First-principles data

[optB88-vdW//r2SCAN+rVV10] amorphous HfO2 with 6.7 OH per nm², reaction Mo(NMe2)4 → Mo(NMe2)3* + NMe2* (Mo(NMe2)4 = tetrakis(dimethylamido)molybdenum), 1.19 nm² cell (remark: r2SCAN+rVV10 missed its lab check on barriers; a lower path may exist; a spin crossing wasn't calculated; a structure isn't fully relaxed; crowded by its periodic images; one patch of a glass that a learned potential made; other bonds change too; the path was followed in a higher electronic state): activation barrier (from the adsorbed state) = 1.27 eV, transition-state energy (relative to the separated reactants) = -0.10 eV
[optB88-vdW//r2SCAN+rVV10] bare TiN(100), reaction [C4H9S]* + RuCpEt(CO)2 → [C4H9S]Ru(C5H5)Et(CO)* + CO (RuCpEt(CO)2 = dicarbonyl(cyclopentadienyl)(ethyl)ruthenium) at a full inhibitor layer of butanethiol (bound by BuSH → C4H9S* + ½ H2; 5.6 per nm²), less one molecule per cell,, 1.78 nm² cell (remark: not checked against measurements; a higher saddle may lie on the way; from a constrained structure, not a true saddle; its electronic state is in doubt; the reference layer relaxed to a lower form): activation barrier (from the adsorbed state) = 3.29 eV
[HSE06-D3(BJ)//r2SCAN+rVV10] OCH₃-terminated α-cristobalite SiO₂(101) (4.9 OCH₃/nm²), reaction OMe* + RuO4 → RuO4(OMe)* (bound by one of its O in the place of that OMe), 1.63 nm² surface unit cell (remark: r2SCAN+rVV10 missed its lab check on barriers): activation barrier (from the adsorbed state) = 1.46 eV, transition-state energy (relative to the separated reactants) = 0.97 eV